Computed values

Ti2Ru3RhAl2 [Pmm2], neutral ruthenium monovacancy (next to 2 Al and 6 Ti), 32-atom cell, from the pure elements / r2SCAN / formation energy 2.82 eV
ScPdSi [P31m], neutral native scandium interstitial, 27-atom cell, from the pure elements / BEEF-vdW (remark: doubtful: it includes the strain energy of another functional's geometry) / formation energy 3.62 eV
Ta4Mo3 [R-3m], neutral molybdenum-on-tantalum antisite defect (site 1 of 2), 28-atom cell, Mo-rich / PET-MAD-S 1.6 (machine-learned potential) / formation energy -0.29 eV
In3AlAs4 [Cm], neutral In vacancy (site 2 of 6), 48-atom cell, from the pure elements / MACE-MPA-0 (machine-learned potential) / formation energy 2.28 eV
ordered In0.125Ga0.875Sb [Pmm2], neutral indium-on-gallium antisite defect (site 3 of 5), 32-atom cell, from the pure elements / PET-OMat-S (machine-learned potential) / formation energy 0.14 eV
V3Mn2Co [P4/mmm], neutral Mn vacancy, 24-atom cell, from the pure elements / r2SCAN (remark: doubtful) / formation energy 2.61 eV
Hf2TaNb3C6 [P-3m1], neutral carbon monovacancy (next to 6 Nb), 48-atom cell, from the pure elements / PBEsol (remark: doubtful) / formation energy 0.16 eV
Pb3Se2Te [P-3m1], neutral tellurium monovacancy, 24-atom cell, from the pure elements / SCAN / formation energy 2.19 eV
InGa4AlN6 [R3], neutral indium-on-gallium antisite defect (site 1 of 2), 24-atom cell, from the pure elements / PBEsol / formation energy 1.40 eV
Mg2Zn3Al [R-3m], neutral aluminum-on-zinc antisite defect, 24-atom cell, from the pure elements / PBEsol / formation energy 0.26 eV
HfZrCS [R3m], neutral zirconium-on-hafnium antisite defect, 28-atom cell, from the pure elements / PET-MAD-S 1.6 (machine-learned potential) / formation energy -0.06 eV
Ta4Co7Ag [R-3m], neutral tantalum monovacancy (next to 3 Ag, 9 Co and 4 Ta), 36-atom cell, from the pure elements / r2SCAN / formation energy 2.04 eV
KGa [Pnma], neutral gallium monovacancy, 32-atom cell, Ga-rich / r2SCAN / formation energy 1.25 eV
CaYPt2 [P4/mmm], neutral Y-on-Pt antisite, 32-atom cell, from the pure elements / r2SCAN+SOC (remark: doubtful: it includes the strain energy of another functional's geometry) / formation energy 2.78 eV
Ca3Mg2Ag [C2/m], neutral magnesium monovacancy (next to 2 Ag, 8 Ca and 4 Mg), 36-atom cell, from the pure elements / r2SCAN / formation energy 0.68 eV
Mn3Fe3PtNi [P4mm], neutral iron-on-nickel antisite defect, 32-atom cell, from the pure elements / PBEsol (remark: doubtful) / formation energy 0.08 eV